First-principles data

Formula & Symmetry & Method & V/N [A^3/atom] \\
\hline
intermetallic Ti$_2$WAl & P4/mmm, tetragonal & r2SCAN & 16.1 \\
intermetallic LuTi$_2$Al$_3$Ga & Fmm2, orthorhombic & OFR2 & 17.4 \\
intermetallic TaTiW$_6$ & Cmmm, orthorhombic & PBEsol & 15.8 \\
sodium silver telluride NaAgTe & F$\bar{4}$3m, cubic & SevenNet-0 (machine-learned potential) & 27.8 \\